| formula | space group | case | functional | average DOS within approximately ±0.4 eV of the Fermi level [states/eV per atom] |
|---|---|---|---|---|
| K2Mg5Sn3 | I4/mmm | gold-for-magnesium substitution (AuMg) (14-fold site), x_Au = 20% | r2SCAN | 0.374 |
| Bi2MgSn | R3m | neutral copper interstitial defect (Cu_{i}), supercell size: 28 atoms | SCAN | 0.230 |
| AsIn3NP | P3m1 | - | rSCAN | 0.094 |
| ordered Ge0.125Si0.875 | R3 | neutral silicon-on-germanium antisite (SiGe), supercell size: 32 atoms | GFN1-xTB (tight binding) | 0.239 |
| α-Zr | - | - | LDA | 1.237 |
| HfMoN2 | P-6m2 | zirconium-for-hafnium substitution (ZrHf), x_Zr = 11.1% | revTPSS | 0.286 |
| AlC2CdZr4 | P-6m2 | tin-for-aluminum substitution (SnAl), doped at 1 in 4, biaxially strained by -0.75% in the (0001) plane | PBE | 0.516 |
| NbReS8W2 | Pmm2 | - | r2SCAN | 0.334 |